DFT results

crystal & space group & case & method & remark & result \\
\hline
ZrMoS2Te2 & P3m1 & - & rVV10 & without LO-TO splitting & ω$_{max}$(Γ) 354 cm⁻¹ \\
monoclinic PbSrBa$_{2}$Te$_{2}$S$_{2}$ & P2/m & - & GGA-PBEsol & - & enthalpy of formation -1.5 eV atom⁻¹ \\
monoclinic Ta-Ni compound TaNi & P2$_{1}$/m & - & PET-OMat-S (machine-learned potential) & - & enthalpy of formation -0.2 eV atom⁻¹ \\
BaCa2PSb & P4mm & - & AFQMC & - & E$_{coh}$ 3.554 eV atom⁻¹ \\
hexagonal Nb-Ru-Co compound NbRu$_{3}$Co$_{2}$ & P$\bar{6}$m2 & - & DFT-LDA & - & magnetic moment 0.4 μB/atom \\
MnZnCo2Se4 & P-42m & - & v2-sregTM & - & magnetic moment 1.3 μB/atom \\
tetragonal HgNaSbS$_{4}$ & I$\bar{4}$ & constrained to the NaHgPS$_{4}$ lattice & DD-RSH-CAM & - & computed smallest valence-to-conduction band gap at the same k-point 3.393 eV \\
beta-molybdenum digermanide & I4/mmm & - & GGA-PBEsol & without LO-TO splitting & ω$_{max}$(Γ) 268 cm⁻¹ \\